First-principles data

Compound & Space group & Functional & Volume-specific absorption cross-section σ_abs/V of a small sphere in H₂O (400–700 nm) [μm²/μm³] & Volume-specific absorption cross-section σ_abs/V of a small sphere in H₂O (700–1350 nm) [μm²/μm³] \\
\hline
A15 V₃As & - & r2SCAN & 9.0 & 3.1 \\
Ca1 Mo13 P9 & P6̄m2 & r2SCAN & 12 & 4.3 \\
B2 Ir2 Pr1 & Fddd & r2SCAN & 11 & 9.7 \\
Ca1 N4 Ni1 Ta2 & Cmcm & r2SCAN & 10 & 6.2 \\
Hf1 Ir1 Mg1 Pt1 & F4̄3m & r2SCAN & 24 & 4.7 \\
In2 Pd1 Ru1 & P4/mmm & r2SCAN & 19 & 6.7 \\
NaCl-type neodymium bismuthide & - & r2SCAN+rVV10 & 12 & 5.4 \\
Mg1 N1 Ti2 Zr1 & P4/mmm & r2SCAN & 15 & 5.3 \\
Nb1 Ni2 Se2 Te1 & P2₁/m & r2SCAN+rVV10 & 11 & 5.1 \\
B2 Ca1 Pt7 Sr2 & R3̄m & r2SCAN & 20 & 3.8 \\
Cr1 Mn2 Nb3 & P4/mmm & r2SCAN & 7.5 & 3.6 \\
Ag1 Mg3 Zn1 & Pmmn & r2SCAN & 9.4 & 2.7 \\